Within r²SCAN+rVV10, Tl2Au2HfSe4 (P4_2/nnm, no. 134) is found to have a net spin moment of 0.00 Bohr magnetons per atom.
(NS2F4)(AsF6) (P21) was studied in r2SCAN, where its density equals 2.54 g cm⁻³, its energy relative to competing phases equals 62 meV per atom and its cohesive energy of the solid equals 3.32 eV/atom.